Computed values

crystal  system  functional  remark  energy at reaction coordinate s = 1.43 Å with respect to the initial structure [meV per 4-atom cell]  energy at reaction coordinate s = 1.64 Å with respect to the initial structure [meV per 4-atom cell]  energy at reaction coordinate s = 1.84 Å with respect to the initial structure [meV per 4-atom cell]
SnS-type SiGeSeTe monolayer with Si and Se on top and Ge and Te on the bottom  uniform polarization reversal, lattice kept fixed, s = all-atom arc length along the path  r²SCAN+rVV10  not checked against measurements; the gap closes away from the polar form, so it's sensitive to the k-mesh  247.7  71.9  0.0